Ba2Ir3O9 (I23)
functional: r2SCAN
strain at the best simple match to SrTiO3(001): 10.2 %